PBEsol ΔSCF on r2SCAN+rVV10 geometries gives a C atom (in CO; bonded to O, and to Ti of the surface) of the adsorbed product of the step CCTBA → CO* + C11H10Co2O5* (CCTBA dissociates at its Co-C bond) on pristine TiN(100) (coverage 0.86 per nm²) (remark: its lab check passed, but had no case like this; the product may have lower forms) a core-level C 1s binding energy (from the Fermi level, calibrated to one measured line) of 285.97 eV.
RPBE//rev-vdW-DF2 gives the decomposition of chemisorbed or physisorbed SiI₄ to surface-bound SiI₃ and I on Co/Si-terminated CoSi₂(110) (remark: the reactant is unbound in this method, so this means little) an activation barrier from the adsorbed reactant of 0.10 eV.
PBEsol (partly with r2SCAN force constants) + T-matrix gives the C vacancy in 3C-SiC [F4̄3m] (charge +2) (remark: not checked against measurements; the defect's scattering is probably a little low; a charged defect's resonance can depend on the cell's size; from a small supercell, whose images affect the defect strongly; a lower structure may have been missed; this charge state may not be the stable one) a lowest resonant phonon-scattering frequency (sharp or broad, from the scattering phase shifts) of 5.6 THz.
rev-vdW-DF2 predicts that Ni(CH3N(CH3)CH2CHN(CH3)CH3)Cl2 adsorbed on Ni/Si-terminated NiSi(010) (axes b < a < c) (remark: some starts fell apart, so it may be short-lived) has a shortest bond from adsorbate Ni to surface Si of 2.33 Å, a shortest bond from adsorbate Ni to surface Ni of 2.38 Å, a shortest bond from adsorbate C to surface Si of 1.96 Å, a shortest bond from adsorbate N to surface Si of 2.08 Å, a shortest bond from adsorbate Cl to surface Si of 2.23 Å and a Ni-N bond length within the adsorbate of 2.21 Å.
ωB97M-V/SMD//B3LYP-D4 predicts that the aqueous oxidation of the Ge-Si bond of GeH(OH)2-SiH3 (a cluster model of SiGe) by H2O2 with F⁻ (3 further explicit waters, etchant at 1 mol/L, its parts already together, multistep oxidation) (remark: this method missed its lab check; ωB97M-V's barriers for Ge and SiGe are far above those from measured etch rates) has a Gibbs energy barrier at 25 °C (largest rise from the reactants or any minimum reached first) of 70.2 kJ/mol and a log10 of the Eyring rate per bond in s⁻¹ (25 °C, 1 mol/L of preassociated etchant) of 0.5.
hybrid DFT (HSE06) gives an N dangling bond backed by three Ga, with the N replaced by S, near the SiO₂/polar GaN interfaces (1.1 Å into the GaN from interface 2, the N face, (000-1), of GaN against SiO2) (remark: one site in one model; the defect moves or rebonds away from this site) a net spin moment (charge state +2) of 0.00 μB, a length of the S atom's shortest bond, to O (charge state +2) of 1.595 Å and an intrinsic atomic orbital (IAO) charge of the S atom (charge state +2) of 0.51 e.
rev-vdW-DF2 predicts that SiH2I2 adsorbed on Si-terminated tetragonal WSi2(112) precovered with 4.8 CH3 per nm² (1.24 nm² cell) (remark: this method missed its lab check on clean surfaces) has an adsorption energy (negative if bound) of -0.33 eV and a change in adsorption energy from the clean surface (positive if weaker) of 0.30 eV.
ωB97M-V//ωB97X-D3(BJ) predicts that the gas-phase ligand exchange WHF5 + BH3 → WH2F4 + BH2F (remark: not checked against measurements) has a reaction enthalpy at 298 K of -61.6 kJ/mol, a Gibbs energy of reaction at 100 °C and 1 bar of -63.7 kJ/mol, a Gibbs energy of reaction at 200 °C and 1 bar of -64.3 kJ/mol, a Gibbs energy of reaction at 300 °C and 1 bar of -64.9 kJ/mol and a Gibbs energy of reaction at 400 °C and 1 bar of -65.4 kJ/mol.